Calculated properties

| Compound | Symmetry | System | Functional | Remark | Result |
|---|---|---|---|---|---|
| orthorhombic Sr3SiCl2 | Immm, no. 71 | (100) surface, film thickness 12.2 Å | HISS | - | computed energy gap 0.67 eV |
| tetragonal Ni9AlGe2 | P4/mmm, no. 123 | neutral antisite aluminum on the germanium sublattice (Al_{Ge}), 48-atom supercell, elemental reference states | DFT (r2SCAN) | - | formation energy E_f -0.69 eV |
| trigonal ordered Sn0.5Ge0.5SSe | P3m1, no. 156 | neutral antisite selenium on the germanium sublattice (Se_{Ge}), 24-atom supercell, elemental reference states | DFT (r2SCAN) | doubtful: it includes the strain energy of another functional's geometry | formation energy E_f 1.24 eV |
| monoclinic CaLaCuTe3 | P2_1/m, no. 11 | (001) surface, film thickness 9.6 Å | HSEsol | doubtful: it includes the strain energy of another functional's geometry | γ_surf 0.29 J m⁻² |
| orthorhombic Ga3PAs2 | Cmc2_1, no. 36 | (110) surface, film thickness 11.6 Å | hybrid DFT (HSE06) | - | γ_surf 0.63 J m⁻² |
| tetragonal BeCdSn2As4 | I-42m, no. 121 | neutral tin-site vacancy (V_{Sn}), supercell of 32 atoms | SCAN | - | computed E_gap (HOMO-LUMO) 0.000 eV |
| monoclinic BaPt3 | C2/m, no. 12 | lanthanum replacing barium (La_{Ba}) (20-fold site), 1-in-9 replacement | hybrid DFT (HSE06) | - | electronic density of states near the Fermi level (within about 0.4 eV) 0.451 states/eV per atom |
| TiTaGe | I4/mmm | (001) surface, 7.1 Å film | DFT (r2SCAN) | - | γ_surf 1.47 J m⁻² |
| Hf5ZrCo4 | P4/mmm | (110) surface, 4.4 Å film | DFT (r2SCAN) | - | vacuum work function 3.85 eV |
| orthorhombic ordered Ga0.5Al0.5Sb | Pca2_1, no. 29 | (100) surface, film thickness 15.0 Å | DFT-PBEsol | - | γ_surf 0.47 J m⁻² |
| monoclinic InGaAl2NP3 | Cm, no. 8 | - | DFT-PBEsol | - | cell volume per atom 19.1 Å³/atom |
| In6Se5S | P3m1 | Ga substituting for In (site 2 of 6), 1 in 18 | r²SCAN+D3(BJ) | - | ΔE_sub 0.05 eV |
| BaGeO3 | P212121 | - | rigid-ion Morse (force field) | - | cell volume per atom 17.6 Å³/atom |
| La2Cu3Ga | Fmmm | - | DFT (r2SCAN) | - | formation energy per atom -0.32 eV per atom |
| LaAl2Si2 | P-3m1 | neutral Si vacancy, 45-atom cell, from the pure elements | hybrid DFT (HSE06) | doubtful: it includes the strain energy of another functional's geometry | formation energy E_f 2.23 eV |
| SrMg6Zn4 | P-6m2 | - | HSEsol | - | computed energy gap 0.00 eV |
| tetragonal Fe5GaAl2 | I4/mmm, no. 139 | neutral iron-site vacancy (V_{Fe}) (next to 8 Fe), supercell of 32 atoms | hybrid DFT (HSE06) | - | electronic density of states near the Fermi level (within about 0.4 eV) 0.272 states/eV per atom; spin polarization near the Fermi level -18.94 %; net spin magnetisation per cell 47.49 μ_B; largest local spin magnetic moment μ_spin 2.988 μ_B |
| tetragonal SrIrCoB2 | I-4m2, no. 119 | (100) surface, film thickness 3.7 Å | HSE12s | doubtful | vacuum work function 4.57 eV |
| Zr2Sn | I4/mmm | neutral Sn vacancy, 27-atom cell, Sn-rich | GAM | doubtful: it includes the strain energy of another functional's geometry | formation energy E_f 4.12 eV |
| trigonal H2P2ZrO6 | P-3, no. 147 | ultrathin sheet, 2-layer | HSE06+D3 | - | cleavage energy 0.23 J m⁻² |
| cubic Li3SrNb4O12 | Im-3, no. 204 | nitrogen replacing oxygen (N_{O}), 1-in-24 replacement | vdW-DF-cx | - | electronic density of states near the Fermi level (within about 0.4 eV) 0.108 states/eV per atom |
| tetragonal PdPt2CoNi | P4mm, no. 99 | - | PBEsol+DMFT | - | computed energy gap 0.00 eV |
| orthorhombic CsUAuSe3 | Cmcm, no. 63 | (110) surface, film thickness 8.0 Å | DFT (r2SCAN) | - | EA 3.88 eV |
| MgNiSn2 | Cmmm | (100) surface, 11.5 Å film | r²SCAN+rVV10 | - | electronic density of states near the Fermi level (within about 0.2 eV) 0.499 states/eV per atom |